Computed values

LaCuAg3Si2 (Amm2) by DFT (PBEsol) → density of states N(E) averaged over approximately EF ± 0.2 eV 0.327 states/eV per atom
LuGa2Al2 (I4/mmm) by r2SCAN+D3(BJ) → density of states N(E) averaged over approximately EF ± 0.2 eV 0.374 states/eV per atom
VCrPt6 (P4/mmm), under biaxial strain of +0.75% in the (001) plane by hybrid DFT (HSE06) → density of states N(E) averaged over approximately EF ± 0.2 eV 0.525 states/eV per atom, spin polarization ratio near the Fermi energy 39.98 %, maximum site-projected spin moment 3.553 μB, strain-induced change in total energy 1.353 meV atom⁻¹, average in-plane stress (σxx + σyy)/2 (tensile > 0) 2.055 GPa
Y2W (I4/mmm), at a pressure of 2 GPa by hybrid DFT (HSE06) → density of states N(E) averaged over approximately EF ± 0.2 eV 1.242 states/eV per atom, mean magnitude of the group velocity on the Fermi surface 3.744 10⁵ m/s
Y6NiGe2 (P-62m), under biaxial strain of -1% in the (10-10) plane by HISS → density of states N(E) averaged over approximately EF ± 0.2 eV 1.006 states/eV per atom
SrNbB4 (P6/mmm) by DFT-LDA → density of states N(E) averaged over approximately EF ± 0.2 eV 0.298 states/eV per atom
In5N2Sb3 (Imm2), at a pressure of 1 GPa by optB88-vdW → density of states N(E) averaged over approximately EF ± 0.2 eV 0.256 states/eV per atom
Ti3Se2Te4 (P-3m1) by HSE06+D3(BJ) → density of states N(E) averaged over approximately EF ± 0.2 eV 0.299 states/eV per atom
Sr2Fe2BiSbN (Cm) by DFT (PBEsol) → density of states N(E) averaged over approximately EF ± 0.2 eV 0.652 states/eV per atom, maximum site-projected spin moment 1.662 μB
germanium(II) selenide (P63/mmc) by DFT (PBEsol) → density of states N(E) averaged over approximately EF ± 0.2 eV 0.251 states/eV per atom, mean magnitude of the group velocity on the Fermi surface 4.991 10⁵ m/s
Pd3SeS3Te2 (P3m1) by r2SCAN+D3(BJ) → density of states N(E) averaged over approximately EF ± 0.2 eV 0.443 states/eV per atom
Ti2IrRhCo2Al2 (P-4m2) by DFT (r2SCAN) → density of states N(E) averaged over approximately EF ± 0.2 eV 0.297 states/eV per atom, spin polarization ratio near the Fermi energy 99.91 %, maximum site-projected spin moment 1.276 μB